First-principles data

With r²SCAN, we obtain for SrSb2O6 (space group C2/m) an average bond length from Sb to its 5 closest atoms of 1.991 Å.